{"formula": "fluorite-type PtGa2", "xc": "SevenNet-0 (machine-learned potential)", "lowest optical phonon at the zone centre (negative if imaginary) [cm⁻¹]": 130.9}
{"formula": "PdFe", "sg": "P-3m1, trigonal", "xc": "EAM (force field)", "lowest optical phonon at the zone centre (negative if imaginary) [cm⁻¹]": 67.06}